Computed values

Calculations on an O atom (in C5H15N2O3Sn; bonded to 2 O) of the adsorbed product of the step O-SnMe(NMe2)2* + O3 → O-Sn(NMe2)2(OOOMe)* (earlier: SnMe(NMe2)3 binds at O-H and loses NMe2 as HNMe2) on OH-terminated α-cristobalite SiO₂(101) bearing 4.9 single Si–OH groups per square nanometer (surface concentration Γ = 0.61 nm⁻²) with PBEsol ΔSCF on r²SCAN+rVV10 geometries (remark: its lab check passed, but had no case like this; the product may have lower forms; less sure, as electrons probably drifted into a level that the hole pulls down) yield a core-level O 1s binding energy (from the vacuum level of the adsorbate-free surface, calibrated to one measured line) of 540.67 eV and a core-level O 1s binding-energy shift (relative to the substrate's own line) of 2.73 eV.

Calculations on a surface O atom (bonded to H and Zn, and to Ga of the adsorbate; 0.5 Å above the adsorbate-free surface's top heavy atom) beside the adsorbed product of the step O-GaMe2* + H2O → O-GaMe(OH)* + CH4 (earlier: GaMe3 binds at O-H and loses Me as CH4) on hydroxylated w-ZnO(0001) with a bridging OH coverage of 5.6 nm⁻² (surface concentration Γ = 0.92 nm⁻²) with HSE06 ΔSCF on r²SCAN+rVV10 geometries (remark: its lab check passed, but had no case like this; the slab has an unscreened polarization field; the slab's own field lowers the top's lines by roughly 0.2 eV against the substrate's; the product may have lower forms) yield a core-level O 1s binding energy (from the vacuum level of the adsorbate-free surface, calibrated to one measured line) of 534.85 eV and a core-level O 1s binding-energy shift (relative to the substrate's own line) of 1.74 eV.

Calculations on an O atom (in C5O5W; bonded to C, and to Hf of the surface; one of 2 alike) of the adsorbed product of the step W(CO)6 → W(CO)5* + CO on hydroxyl-covered monoclinic HfO₂(1̄11) with OH densities of 2.3 nm⁻² (terminal) and 2.3 nm⁻² (bridging) (surface concentration Γ = 0.76 nm⁻²) with HSE06 ΔSCF on r²SCAN+rVV10 geometries (remark: its lab check passed, but had no case like this; the product may have lower forms) yield a core-level O 1s binding energy (from the vacuum level of the adsorbate-free surface, calibrated to one measured line) of 538.29 eV and a core-level O 1s binding-energy shift (relative to the substrate's own line) of 3.09 eV.

With PBEsol ΔSCF on r²SCAN+rVV10 geometries, we obtain for a surface O atom (bonded to 2 Al, and to Al of the adsorbate; level with the adsorbate-free surface's top heavy atom) beside intact adsorbed AlMe3 on bare a-Al₂O₃ (surface concentration Γ = 0.90 nm⁻²) (remark: its lab check passed, but had no case like this; one small patch, and a learned potential made the glass; at best metastable, as a reacted form is lower) a core-level O 1s binding energy (from the vacuum level of the adsorbate-free surface, calibrated to one measured line) of 536.79 eV and a core-level O 1s binding-energy shift (relative to the substrate's own line) of -0.10 eV.

Calculations on a surface O atom (bonded to 2 Zr, and to Al of the adsorbate; 0.7 Å below the adsorbate-free surface's top heavy atom) beside the adsorbed product of the step O-H* + AlMe2(OiPr) → O-AlMe(OiPr)* + CH4 on hydroxylated monoclinic ZrO2(001), with 7.5 bridging OH per nm² (coverage 0.93 per nm²) with r²SCAN ΔSCF on r²SCAN+rVV10 geometries (remark: its lab check passed, but had no case like this; the product may have lower forms) yield a core-level O 1s binding energy (from the vacuum level of the adsorbate-free surface, calibrated to one measured line) of 534.92 eV, a core-level O 1s binding-energy shift (relative to the substrate's own line) of -0.10 eV, an initial-state part of the O 1s shift (relative to the substrate's own line) of -0.53 eV and a final-state (screening) part of the O 1s shift (relative to the substrate's own line) of 0.43 eV.

With r²SCAN ΔSCF on r²SCAN+rVV10 geometries, we obtain for an O atom (bonded to C, and to Ga of the surface; accepting an H bond from O) of intact adsorbed hexafluoroacetylacetone (enol) on bare β-Ga2O3(010) (coverage 0.73 per nm²) (remark: its lab check passed, but had no case like this; the surface is metastable, as it has a lower form; at best metastable, as a reacted form is lower; a bond of the surface opens) a core-level O 1s binding energy (from the vacuum level of the adsorbate-free surface, calibrated to one measured line) of 538.35 eV, a core-level O 1s binding-energy shift (relative to the substrate's own line) of 2.01 eV, an initial-state part of the O 1s shift (relative to the substrate's own line) of 1.40 eV and a final-state (screening) part of the O 1s shift (relative to the substrate's own line) of 0.61 eV.

Calculations on a surface O atom (bonded to H and 3 La; donating an H bond to S; 0.7 Å below the adsorbate-free surface's top heavy atom) beside reacted H2S (split into SH (on La) and H (on O)) on hydroxyl-covered hexagonal La₂O₃(0001) bearing 10.0 OH groups per square nanometer (surface concentration Γ = 0.83 nm⁻²) with PBEsol ΔSCF on r²SCAN+rVV10 geometries (remark: its lab check passed, but had no case like this; one of several forms of this termination; the surface is metastable, as it has a lower form; other products may be lower; a little less sure, as it converged slowly) yield a core-level O 1s binding energy (from the vacuum level of the adsorbate-free surface, calibrated to one measured line) of 534.18 eV.

With r²SCAN ΔSCF on r²SCAN+rVV10 geometries, we obtain for an O atom (in Cl2MoO2; bonded to Mo) of reacted MoO2Cl2 (turned into Cl2FMoO2 (with F from the slab, on F and Ti)) on fluorinated anatase TiO2(101), with 5.2 terminal F and 5.2 bridging F per nm² (coverage 0.86 per nm²) (remark: its lab check passed, but had no case like this; other products may be lower) a core-level O 1s binding energy (from the vacuum level of the adsorbate-free surface, calibrated to one measured line) of 538.59 eV, a core-level O 1s binding-energy shift (relative to the substrate's own line) of 1.25 eV, an initial-state part of the O 1s shift (relative to the substrate's own line) of 0.94 eV and a final-state (screening) part of the O 1s shift (relative to the substrate's own line) of 0.31 eV.

With HSE06 ΔSCF on r²SCAN+rVV10 geometries, we obtain for an O atom (in CH2O2; bonded to H and C) of reacted HCOOH (inserted into a surface Si-Si bond) on Si(100)-(2×1), with one NH2 and one H on each dimer, and every NH2 on the same side of the row (coverage 0.85 per nm²) (remark: other products may be lower) a core-level O 1s binding energy (from the vacuum level of the adsorbate-free surface, calibrated to one measured line) of 536.81 eV.